Simulation summary

compound, system, method, remark, "diffusion activation energy of the defect (charge state +2, 100–400 °C) [eV]", "log10 D0 (cm²/s), q = +2, 100–400 °C"
"amorphous InGaZnO4 with an O vacancy, quenched at a rate of 3 K/ps", realization no. 3 of the 168-atom cell, HSE06 (relaxed in HSE06) + transition-state theory with r²SCAN prefactors, a learned potential made the glass; not checked against measurements, 1.31, -1.2